We ran r²SCAN on Ba(OH)Cl (barium chloride hydroxide) (space group P63mc) and found that its mass density is 3.57 g/cm³, its energy relative to competing phases is 8 meV per atom and its cohesive energy (E_coh) is 4.46 eV/atom. We ran r²SCAN on Ba3I8Ra5Te8 (space group Cm) and found that its mass density is 5.85 g/cm³, its energy relative to competing phases is 5 meV per atom and its cohesive energy (E_coh) is 3.47 eV/atom. We ran PBE on GaPtZn (space group F-43m) and found that its mass density is 10.24 g/cm³, its energy relative to competing phases is 33 meV per atom, its cohesive energy (E_coh) is 3.57 eV/atom and its density of states at the Fermi level is 0.40 per eV per atom. When B2NTi2 (space group R-3m) is calculated with r²SCAN, the mass density is 4.88 g/cm³, the cohesive energy (E_coh) is 6.68 eV/atom and the density of states at the Fermi level is 0.335 per eV per atom. We ran r²SCAN on Lu3Ru3SiAs2 (space group P-62m) and found that its mass density is 10.92 g/cm³, its energy relative to competing phases is -28 meV per atom, its cohesive energy (E_coh) is 5.80 eV/atom and its density of states at the Fermi level is 0.23 per eV per atom. We ran r²SCAN on Ba2K2Pt (space group P63/mmc) and found that its mass density is 3.25 g/cm³, its energy relative to competing phases is 108 meV per atom, its cohesive energy (E_coh) is 2.62 eV/atom and its density of states at the Fermi level is 0.85 per eV per atom. When GaIr2Zn (space group Fm-3m) is calculated with r²SCAN, the mass density is 15.85 g/cm³, the energy relative to competing phases is -25 meV per atom, the cohesive energy (E_coh) is 5.05 eV/atom and the density of states at the Fermi level is 0.22 per eV per atom. We ran r²SCAN on AlCaCu (space group P-6m2) and found that its mass density is 3.39 g/cm³, its cohesive energy (E_coh) is 3.38 eV/atom and its density of states at the Fermi level is 0.567 per eV per atom. We ran r2SCAN+rVV10 on CuLiMgTe2 (space group P3m1) and found that its mass density is 5.22 g/cm³ and its cohesive energy (E_coh) is 3.22 eV/atom. We ran rev-vdW-DF2 on NbOBr2 (niobium oxydibromide) (space group P-1) and found that its mass density is 4.85 g/cm³. When AgCs3I3Rb (space group R-3m) (spin polarization neglected) is calculated with r2SCAN+rVV10, the mass density is 4.52 g/cm³ and the cohesive energy (E_coh) is 2.61 eV/atom. We ran PBEsol on CrSi2 (chromium disilicide) (space group I4/mmm) and found that its mass density is 5.16 g/cm³ and its density of states at the Fermi level is 0.10 per eV per atom. Experiment gives CrSi2 (C40, P6222) a density of 4.988 g/cm³ (X-ray).